Simulation summary

| Formula | Space group | System | Method | Remark | Energy relative to the wurtzite structure [meV/atom] |
|---|---|---|---|---|---|
| GaN | P63/mmc | - | GGA-PBEsol | - | 574.2 |
| zincblende beryllium selenide | F-43m, no. 216 | - | PBE+D3 | doubtful: it includes the strain energy of another functional's geometry | -4.54 |
| ZnO | P42/mnm | - | LDA (VWN) | doubtful: it includes the strain energy of another functional's geometry | 37.16 |
| wurtzite InSb | P63mc | started as Cmc21 | r2SCAN+SOC | - | 0.00 |
| hexagonal boron phosphide | P6_3/mmc, no. 194 | - | AM05 | doubtful: it includes the strain energy of another functional's geometry | 452.8 |
| CuCl | Fm-3m | - | RPBE | - | 191.2 |
| zinc-blende AlAs | F-43m | - | SCAN | - | -8.23 |
| AlN | F-43m | - | r²SCAN | - | 23.89 |
| AgI | F-43m | started as zinc blende | GGA-PBEsol | - | -0.02 |
| 6H-zinc(II) sulfide | P6_3mc, no. 186 | initial symmetry P63mc, configuration 2 | optB88-vdW | - | -3.13 |
| c-boron nitride | - | - | rev-vdW-DF2 | - | -19.01 |
| hexagonal indium(III) nitride | P6_3/mmc, no. 194 | - | rSCAN | doubtful: it includes the strain energy of another functional's geometry | 366.1 |
| hexagonal magnesium telluride | P6_422, no. 181 | - | GGA-PBEsol | - | 64.78 |
| ZnTe | F-43m | - | bond-order (force field) | - | -0.27 |
| rocksalt mercuric telluride | - | - | r²SCAN | doubtful | 137.1 |
| InAs | P63/mmc | - | GGA-PBEsol | doubtful: it includes the strain energy of another functional's geometry | 177.3 |